Relaxed structures from a DFT study of Ge on Al's site next to a vacancy of Al in AlN (P63mc)

They can include metastable forms, forms that only their symmetry keeps from distorting, and reference structures, such as a clean host or a free molecule. Many lattices were held, and may come from another functional. Learned potentials proposed many of the starting structures, and made any amorphous part.

A supercell with the defect (78 Al, 1 Ge and 80 N atoms, net moment 2 μB), relaxed in HSE06:
159
Lattice="-12.4285 0 0 6.2142 -5.3817 9.9579 -1.5536 13.4542 0" pbc="T T T"
Al -12.442 1.805 0.004
Al -9.307 1.8 0.016
Al -10.874 4.492 0.005
Al -1.553 4.491 0.002
Al -12.431 7.185 0.015
Al -9.323 7.178 0.003
Al -6.213 7.174 0.002
Al -3.106 7.185 0.012
Al -10.884 9.847 0.014
Al -7.767 9.863 0.005
Al -4.658 9.859 0.003
Al -9.31 12.561 0.016
Al -1.556 9.854 0.079
Ge -12.426 12.561 0.075
N -1.76 -0.779 1.827
N -7.744 -0.905 1.904
N -4.66 -0.906 1.898
N -10.732 -0.797 1.86
N -9.303 1.826 1.903
N -6.209 1.787 1.897
N -3.103 1.801 1.899
N 0.012 1.808 1.897
N -10.867 4.489 1.902
N -7.76 4.489 1.896
N -4.666 4.475 1.896
N -1.55 4.487 1.901
N -3.128 7.149 1.907
N -9.318 7.176 1.902
N -6.218 7.168 1.902
N 0.016 7.163 1.909
N -1.572 9.729 1.895
N -4.673 9.848 1.902
N -10.871 9.867 1.902
N -7.768 9.859 1.904
Al -10.859 0.91 2.492
Al -7.768 0.893 2.485
Al -4.654 0.891 2.486
Al -1.533 0.947 2.514
Al -9.312 3.601 2.491
Al -6.215 3.581 2.485
Al -3.107 3.598 2.486
Al 0.008 3.602 2.49
Al -10.871 6.282 2.493
Al -7.768 6.278 2.487
Al -4.667 6.267 2.488
Al -1.553 6.291 2.485
Al -9.327 8.97 2.492
Al -6.218 8.957 2.49
Al -3.095 8.966 2.49
Al -0.027 8.99 2.49
Al -4.689 11.613 2.512
Al -10.882 11.662 2.49
Al -7.765 11.652 2.492
N -9.314 -1.793 4.389
N -6.212 -1.796 4.393
N -3.116 -1.802 4.399
N -7.765 0.896 4.388
N -4.657 0.895 4.389
N -1.55 0.907 4.398
N 1.561 0.908 4.39
N -9.316 3.592 4.391
N -6.215 3.583 4.387
N -3.107 3.589 4.388
N 0.002 3.587 4.39
N -7.769 6.278 4.39
N -4.668 6.268 4.393
N -1.553 6.276 4.391
N 1.56 6.274 4.396
N -9.322 8.969 4.395
N -6.217 8.967 4.394
N -3.125 8.951 4.402
N 0.011 8.958 4.399
N -0.007 -1.795 4.639
Al -7.764 -0.897 4.977
Al -4.668 -0.897 4.983
Al -1.596 -0.875 4.99
Al 1.59 -0.875 4.972
Al -9.313 1.8 4.978
Al -6.214 1.791 4.977
Al -3.111 1.801 4.982
Al 0.009 1.797 4.987
Al -7.765 4.484 4.977
Al -4.664 4.478 4.976
Al -1.552 4.484 4.976
Al 1.557 4.482 4.978
Al -9.321 7.174 4.978
Al -6.216 7.171 4.968
Al -3.112 7.163 4.975
Al 0.004 7.169 4.974
Al -1.557 9.815 4.955
Al -7.769 9.865 4.975
Al -4.66 9.856 4.985
Al 1.549 9.866 4.977
N -6.212 -3.586 6.877
N -3.11 -3.59 6.886
N -0.002 -3.601 6.879
N 3.107 -3.587 6.879
N -7.766 -0.896 6.88
N -4.661 -0.895 6.881
N -1.564 -0.893 6.89
N 1.561 -0.892 6.882
N -6.214 1.794 6.877
N -3.108 1.795 6.881
N 0.002 1.793 6.883
N 3.111 1.796 6.878
N -7.765 4.486 6.876
N -4.662 4.481 6.877
N -1.553 4.481 6.878
N 1.554 4.479 6.874
N -9.316 7.172 6.885
N -6.214 7.174 6.871
N -3.11 7.167 6.882
N 0 7.17 6.878
Al -7.759 6.274 7.449
Al -4.664 6.274 7.442
Al -6.217 8.966 7.442
Al -6.214 -1.79 7.467
Al -3.113 -1.795 7.473
Al 0.001 -1.799 7.453
Al 3.111 -1.793 7.469
Al -7.767 0.9 7.472
Al -4.663 0.901 7.472
Al -1.554 0.903 7.474
Al 1.558 0.902 7.473
Al -6.217 3.586 7.474
Al -3.107 3.589 7.468
Al 0.001 3.588 7.47
Al 3.11 3.589 7.471
Al -1.553 6.274 7.465
Al 1.551 6.27 7.456
Al -3.108 8.963 7.467
Al 0.002 8.965 7.463
Al 3.107 8.974 7.456
N -4.665 -4.5 9.357
N -1.557 -4.489 9.371
N 1.558 -4.49 9.368
N 4.666 -4.479 9.354
N -6.209 -1.793 9.368
N -3.112 -1.798 9.369
N 0 -1.797 9.36
N 3.11 -1.793 9.369
N -4.661 0.902 9.37
N -1.556 0.899 9.371
N 1.555 0.899 9.37
N 4.662 0.902 9.372
N -6.215 3.595 9.365
N -3.11 3.595 9.369
N -0.002 3.587 9.37
N 3.106 3.598 9.361
N -7.74 6.293 9.374
N -4.68 6.284 9.359
N -1.558 6.276 9.367
N 1.558 6.269 9.352
Al 3.102 7.178 9.919
Al 0.004 -3.59 9.955
Al 3.109 -3.588 9.955
Al -1.551 -0.898 9.954
Al 1.553 -0.897 9.954
Al 0.005 7.168 9.955
